Computed values

baddeleyite-type hafnium oxide, oxygen divacancy, on the O site with 3 Hf neighbours at a mean 2.08 Å and the O site with 3 Hf neighbours at a mean 2.08 Å, net spin 1 μB at charge +3 and 0 μB at charge +2
functional: HSE
remark: the pair isn't bound at some charges; the host also self-traps holes; such energies were too low in their lab check
vertical emission energy if radiative (hole capture at charge +2): 2.44 eV
vertical photoionization energy (hole release from charge +3): 4.34 eV

SiH<sub>3</sub>CH<sub>3</sub>* → SiH<sub>2</sub>CH<sub>3</sub>* + H* on a CoSi(100) slab (Co/Si-terminated) with a preadsorbed EtCp coverage of 1.9 nm⁻², 1.56 nm² cell
functional: RPBE//rev-vdW-DF2
remark: not checked against measurements; it may split as it lands
reaction energy (each species adsorbed separately): -0.43 eV

(101) face of α-cristobalite SiO<sub>2</sub> bearing 2.4 –OSi(CH3)3 and 2.4 –OH groups per square nanometer, gain peak (mostly the antisymmetric deformation of CH3 bonded to Si) in the infrared difference spectrum (after less before, reacting groups only, field normal to the surface, 20 cm-1 line width) of the step O-H* + SiMe3(NMe2) → O-SiMe3* + HNMe2, 1.6 nm² cell
functional: r²SCAN+rVV10
remark: not checked against measurements; one of several forms of this termination; the product may have lower forms
infrared intensity gained (per cell, as that of one line of the same height): 2.9 km/mol

tantalum nitride (P-6m2), Zn replacing Ta
functional: RPBE on r²SCAN geometries
remark: not checked against measurements
solution energy (against bulk Zn and bulk Ta): 3.83 eV

β-Si3N4(0001) with 6.0 NH2 and 6.0 NH per nm², reaction N-H* + Mn(EtCp)2 → N-Mn(EtCp)* + EtCpH (first ligand exchange), 1.50 nm² cell
functional: RPBE//r²SCAN+rVV10
remark: not checked against measurements; the gas's spin state is unsure
adsorption energy before reaction (negative if bound): -0.43 eV
reaction energy (from the separated reactants to the separated products): 0.37 eV
reaction energy (from the separated reactants to the separated products, at the best site found): 0.36 eV
reaction energy (from the separated reactants to the adsorbed products, before desorption): 1.35 eV

a-In-Zn-O (cation ratio In:Zn = 1:5), O atom (bonded to 4 Zn; 2.87 Å from the defect) at interstitial H (charge -1; as H on metal; nearest metals Zn at 1.7 Å, Zn at 1.8 Å, Zn at 2.2 Å, Zn at 2.7 Å and Zn at 2.7 Å)
functional: r²SCAN
remark: such values missed their lab check; a learned potential made the glass; usually not the lowest form at this charge
quadrupole coupling C_Q of ¹⁷O: 2.30 MHz
field-gradient asymmetry η: 0.33

Sc,W-codoped polar orthorhombic Hf<sub>0.5</sub>Zr<sub>0.5</sub>O<sub>2</sub> (Pca2₁) with 12.5% Sc and 6.25% W on the cation sites, stress-free, one quasi-random Hf13Zr13Sc4W2O64 cell
functional: DFT-LDA
remark: not checked against measurements
Hill bulk modulus: 211 GPa
Hill shear modulus: 108 GPa

alpha-alumina, Ni interstitial, charge +3, spin 1/2, about Ci symmetry, nucleus: Al with 6 O at 1.80 to 2.12 Å, 2.85 Å from the atom with the most spin, mean of 2 alike
functional: r²SCAN on HSE06 geometries
remark: the isotropic part lacks core polarization
isotropic ²⁷Al hyperfine coupling a: -3.62 MHz
axial ²⁷Al hyperfine coupling b (A∥ = a + 2b): 0.71 MHz